Simulation summary

LuInO3 (P6_3cm) by r2SCAN → powder d 0.68 pm/V, largest d with pump and harmonic polarised alike 0.75 pm/V, Miller ratio 0.021 pm/V